{"compound": "uncovered (111) face of CoSi2 with a terminal silicon–cobalt–silicon trilayer", "system": "surface Co atom (bonded to 7 Si, and to C of the adsorbate; 0.7 Å below the adsorbate-free surface's top heavy atom) beside intact adsorbed CO2, 0.91 nm⁻² coverage", "method": "r2SCAN on r2SCAN+rVV10 geometries", "Co Bader charge (ground state) [e]": -0.97, "Bader charge on Co in the core-hole state, including the charge of the hole [e]": -0.74}
{"compound": "bare Co(0001)", "system": "surface Co atom (bonded to 9 Co, and to C and S of the adsorbate; 0.3 Å above the adsorbate-free surface's top heavy atom) beside reacted thiophene (rearranged), coverage 1.19 per nm²", "method": "r2SCAN on r2SCAN+rVV10 geometries", "remark": "other products may be lower", "Co Bader charge (ground state) [e]": 0.19, "Bader charge on Co in the core-hole state, including the charge of the hole [e]": 0.08, "spin magnetic moment localised on the cobalt site in the ground state (GS) [μ_B]": 1.35, "local spin moment of Co in the presence of the core hole [μ_B]": 0.29}